Calculated properties

L21 Cu₂InSc; RPBE (remark: not checked against measurements); G/A (ballistic) across (001): 0.527 ×10¹⁵ S/m²; G/A (ballistic) across (110): 0.534 ×10¹⁵ S/m²; G/A (ballistic) across (111): 0.572 ×10¹⁵ S/m²; orientation-averaged ballistic conductance per unit area: 0.546 ×10¹⁵ S/m²
gas-phase dissociation Hhfac → CF3C(OH)CC(O)CF3 + H, parent molecule: hexafluoroacetylacetone (enol); B2GP-PLYP-D3(BJ)//ωB97X-D3(BJ) (remark: not checked against measurements); bond dissociation energy at 0 K: 5.06 eV
protolytic elimination of H₂ from SiHCl₃ + (CH₃)₂NNH₂ to form SiCl₃NHN(CH₃)₂ in the gas phase; transition-state theory with Eckart tunneling on ωB97M-V//ωB97X-D3(BJ) (remark: this method missed its lab check on rates); log10 of the reaction efficiency k/k_coll at 100 °C in the high-pressure limit: -25.9; log10 of the reaction efficiency k/k_coll at 200 °C in the high-pressure limit: -22.0; log10 of the reaction efficiency k/k_coll at 300 °C in the high-pressure limit: -19.3; log10 of the reaction efficiency k/k_coll at 400 °C in the high-pressure limit: -17.3
gas-phase dissociative electron attachment e⁻ + SbCl2(NMe2) → SbCl(NMe2) + Cl⁻; ωB97M-V//ωB97X-D3(BJ) (remark: not checked against measurements); minimum energy thermochemically required for the reaction at 0 K: -0.09 eV